First-principles data

SevenNet-0 (machine-learned potential) run on AlNi4Y2Ge3 (space group P-4m2), -3% uniaxial strain along [100] finished: energy relative to the unstrained cell = 3.245 meV/atom, uniaxial stress, positive in tension = -2.097 GPa
optPBE-vdW run on Sn2PtS6 (space group C2/m), -1.5% biaxial strain in the (001) plane, other dimensions held finished: energy relative to the unstrained cell = 3.568 meV/atom, mean in-plane stress, positive in tension = -1.590 GPa
MACE-MPA-0+D3(BJ) (machine-learned potential) run on rhombohedral bismuth iron oxide, +5.4% shear strain between [0001] and [11-20] finished: energy relative to the unstrained cell = 5.688 meV/atom, shear stress = 2.603 GPa
PET-OMat-S (machine-learned potential) run on Mo6TaNb2 (space group C2/m), -4.5% uniaxial strain along [100], other dimensions held finished: energy relative to the unstrained cell = 38.89 meV/atom, uniaxial stress, positive in tension = -18.08 GPa
rSCAN run on B20 chromium monogermanide, -2% biaxial strain in the (001) plane (remark: doubtful) finished: energy relative to the unstrained cell = 10.52 meV/atom, mean in-plane stress, positive in tension = -6.423 GPa
PET-OMat-S (machine-learned potential) run on In3ScS6 (space group R-3), -1% biaxial strain in the (10-10) plane finished: energy relative to the unstrained cell = 1.474 meV/atom, mean in-plane stress, positive in tension = -1.053 GPa
MACE-MPA-0 (machine-learned potential) run on Bi2ZnBa2 (space group Ibam), -2.4% uniaxial strain along [010] finished: energy relative to the unstrained cell = 3.785 meV/atom, uniaxial stress, positive in tension = -1.337 GPa
AM05 run on NaCl-type stannous selenide, +0.75% biaxial strain in the (111) plane finished: energy relative to the unstrained cell = 0.805 meV/atom, mean in-plane stress, positive in tension = 0.598 GPa
r²SCAN run on ZrCaSeO6 (space group P312), +1.6% biaxial strain in the (11-20) plane finished: energy relative to the unstrained cell = 2.884 meV/atom, mean in-plane stress, positive in tension = 2.490 GPa
HSE run on PbSiGe2 (space group Pmm2), +1.5% biaxial strain in the (001) plane, other dimensions held finished: energy relative to the unstrained cell = 4.893 meV/atom, mean in-plane stress, positive in tension = 1.929 GPa
HSE run on La2Pd4Al3Si (space group P-4m2), +2.4% biaxial strain in the (100) plane, other dimensions held finished: energy relative to the unstrained cell = 14.79 meV/atom, mean in-plane stress, positive in tension = 5.038 GPa
r²SCAN run on Hg4CdSe3STe (space group C2221), +2% biaxial strain in the (010) plane, other dimensions held finished: energy relative to the unstrained cell = 7.398 meV/atom, mean in-plane stress, positive in tension = 1.902 GPa
GGA-PBEsol run on CdAg2GeSe3Te (space group Cm), +0.5% uniaxial strain along [100] finished: energy relative to the unstrained cell = 0.073 meV/atom, uniaxial stress, positive in tension = 0.222 GPa
MACE-MPA-0 (machine-learned potential) run on rhodochrosite (manganous carbonate) (space group R-3c), -2% uniaxial strain along [0001] finished: energy relative to the unstrained cell = 1.422 meV/atom, uniaxial stress, positive in tension = -2.067 GPa
r²SCAN+rVV10 run on stannite-type CZGeSe, +3% uniaxial strain along [110] finished: energy relative to the unstrained cell = 4.701 meV/atom, uniaxial stress, positive in tension = 2.325 GPa
EAM (force field) run on PtCo4Ti (space group F-43m), -0.5% biaxial strain in the (111) plane finished: energy relative to the unstrained cell = 0.673 meV/atom, mean in-plane stress, positive in tension = -1.732 GPa